[r2SCAN+rVV10] Mg2TeS [I-42d]: lattice thermal conductivity in its best direction at 300 K by the Boltzmann equation in r2SCAN = 8.57 W/(m K)
[HSE06] orthorhombic NbCaO2F [Ama2]: calculated band gap = 2.49 eV
[r²SCAN] Ba3VTe5 [P63/mcm] (remark: the magnetic order is undecided): largest atomic moment = 2.28 μB, magnetisation = 0.09 T, size of the spin polarisation at Fermi level = 56 %, lead of parallel spins over the best other order = 2 meV per magnetic atom
[r2SCAN+U] MoBO3 [C2/c]: volume = 9.1 Å³ per atom